DFT results

Task: estimate the harmonic transition-state theory on RPBE//rev-vdW-DF2 result for the reaction Me-amd* → CH3NC(CH3)NCH2* + H* on Rh(111) (Me-amd: N,N'-dimethylacetamidinate).
Answer: log10 k_f(200 °C) in s⁻¹ 6.8, log10 k_f(300 °C) in s⁻¹ 7.9, log10 k_f(400 °C) in s⁻¹ 8.7 and base-10 logarithm of the per-site reverse rate constant in s⁻¹ at 300 °C and unit coverages 6.1

Task: estimate the harmonic transition-state theory on RPBE//rev-vdW-DF2 result for CH2CH* + O* -> C2H2* + OH* on Mo (110) (remark: a lower path, on which other bonds change too, may exist).
Answer: log10(k_f/s⁻¹) at 200 °C, per site at unit coverages -0.1, log10(k_f/s⁻¹) at 300 °C, per site at unit coverages 2.2, log10(k_f/s⁻¹) at 400 °C, per site at unit coverages 3.9 and base-10 logarithm of the per-site reverse rate constant in s⁻¹ at 300 °C and unit coverages 2.7

Q: What does harmonic transition-state theory on optB88-vdW//rev-vdW-DF2 give for the elementary step HCOOH* + * → HCO* + OH* on Ru(10-11) (remark: the same calculation in rev-vdW-DF2 missed its lab check on barriers)?
A: The log10 k_f(200 °C) in s⁻¹ is 11.6, the log10 k_f(300 °C) in s⁻¹ is 12.0, the log10 k_f(400 °C) in s⁻¹ is 12.2, the base-10 logarithm of the per-site reverse rate constant in s⁻¹ at 300 °C and unit coverages is 1.4 and the log10 of the reaction probability per gas-surface collision at 300 °C is 0.0.

Task: estimate the harmonic transition-state theory on r²SCAN+rVV10//rev-vdW-DF2 result for the elementary step HCN* + * → CN* + H* on Ir(111) (remark: the same calculation in rev-vdW-DF2 missed its lab check on barriers).
Answer: log10 k_f(200 °C) in s⁻¹ 3.7, log10 k_f(300 °C) in s⁻¹ 5.4, log10 k_f(400 °C) in s⁻¹ 6.7, base-10 logarithm of the per-site reverse rate constant in s⁻¹ at 300 °C and unit coverages 3.3 and log10 of the reaction probability per gas-surface collision at 300 °C 0.0

Q: What does harmonic transition-state theory on optB88-vdW//rev-vdW-DF2 give for the reaction Si3H8* + F* → SiH3SiH2SiH2* + HF* on Si-terminated C54-TiSi2(111) (remark: the same calculation in rev-vdW-DF2 missed its lab check on barriers)?
A: The log10(k_f/s⁻¹) at 200 °C, per site at unit coverages is -3.4, the log10(k_f/s⁻¹) at 300 °C, per site at unit coverages is -0.5, the log10(k_f/s⁻¹) at 400 °C, per site at unit coverages is 1.4 and the base-10 logarithm of the per-site reverse rate constant in s⁻¹ at 300 °C and unit coverages is 6.7.

Task: estimate the harmonic transition-state theory on optB88-vdW//rev-vdW-DF2 result for CH2C(O)CHC(CH)O* + O* -> CH2C(O)CHC(C)O* + OH* on Co (0001) (remark: the same calculation in rev-vdW-DF2 missed its lab check on barriers).
Answer: log10(k_f/s⁻¹) at 200 °C, per site at unit coverages -1.9, log10(k_f/s⁻¹) at 300 °C, per site at unit coverages 0.8, log10(k_f/s⁻¹) at 400 °C, per site at unit coverages 2.6 and base-10 logarithm of the per-site reverse rate constant in s⁻¹ at 300 °C and unit coverages 4.1

Q: What does harmonic transition-state theory on r²SCAN+rVV10//rev-vdW-DF2 give for the reaction Al(C2H5)I* → Al(C2H5)* + I* on Al/Sc-terminated Al3Sc(111) (remark: the same calculation in rev-vdW-DF2 missed its lab check on barriers)?
A: The log10 k_f(200 °C) in s⁻¹ is 12.4, the log10 k_f(300 °C) in s⁻¹ is 12.4, the log10 k_f(400 °C) in s⁻¹ is 12.4 and the base-10 logarithm of the per-site reverse rate constant in s⁻¹ at 300 °C and unit coverages is 10.7.

Q: What does harmonic transition-state theory on RPBE//rev-vdW-DF2 give for bond scission in SiHCl2* yielding SiHCl* + Cl* on hexagonal MoSi2(10-11) terminated by Si atoms?
A: The log10 k_f(200 °C) in s⁻¹ is 11.4, the log10 k_f(300 °C) in s⁻¹ is 11.5, the log10 k_f(400 °C) in s⁻¹ is 11.6 and the base-10 logarithm of the per-site reverse rate constant in s⁻¹ at 300 °C and unit coverages is 7.0.